Calculated properties

When sulfur-site antimony (SbS) in ordered GaTe$_{0.5}$Se$_{0.25}$S$_{0.25}$ (space group P3m1) (on 1 of 4 sublattice sites) is calculated with PBE+D3(BJ), the substitution energy is 1.5 eV.
When In substituting for Ge (site 2 of 2) in Ge3SiO8 (space group C2) (1 in 6) is calculated with PET-OMat-S (machine-learned potential), the substitution energy is 3.1 eV.
We ran r2SCAN meta-GGA on In substituting for Si (site 1 of 2) in BaSrSi4 (space group P-3m1) (1 in 16) and found that its substitution energy is 0.2 eV.
We ran PBE+D3(BJ) on molybdenum-site bismuth (BiMo) in ordered W$_{0.5}$Mo$_{0.5}$Se$_2$ (space group P$\bar{1}$) (on 1 of 4 sublattice sites) and found that its substitution energy is 5.2 eV.
We ran DFT (PBE) on Ga substituting for Pt in NiAs-type PtSn (space group P63/mmc) (1 in 16) and found that its substitution energy is 1.3 eV.
When nickel-site gold (AuNi) in NiAl intermetallic (space group R$\bar{3}$m) (+1.6% biaxial strain in the (0001) plane (cubic {111}), 1 in 16 substituted) is calculated with r2SCAN meta-GGA, the substitution energy is 0.2 eV.
When tantalum-site niobium (NbTa) in YTaW$_4$ intermetallic (space group F$\bar{4}$3m) (on 1 of 4 sublattice sites) is calculated with PET-OMat-S (machine-learned potential), the substitution energy is 0.0 eV.
When indium-site gallium (GaIn) in ordered Sc$_{0.75}$In$_{0.25}$N (space group C2/m) (on 1 of 4 sublattice sites) is calculated with r2SCAN meta-GGA, the substitution energy is -0.3 eV.
When phosphorus-site tellurium (TeP) (site 1 of 2) in In3 P2 Sb1 (space group P3m1) (on 1 of 8 sublattice sites) is calculated with LAK (remark: doubtful: it includes the strain energy of another functional's geometry), the substitution energy is 0.6 eV.
When Si substituting for Bi in BiSbTe3 (space group R3m) (1 in 7) is calculated with DFT-LDA (remark: doubtful: it includes the strain energy of another functional's geometry), the substitution energy is 1.1 eV.
We ran rev-vdW-DF2 on selenium-site phosphorus (PSe) in ordered PtSSe$_{0.5}$Te$_{0.5}$ (space group P3m1) (on 1 of 4 sublattice sites) and found that its substitution energy is 0.2 eV.
When copper-site lead (PbCu) (site 2 of 2) in kesterite-type Cu$_2$ZnSnS$_4$ (on 1 of 8 sublattice sites) is calculated with DFT (PBE), the substitution energy is 1.4 eV.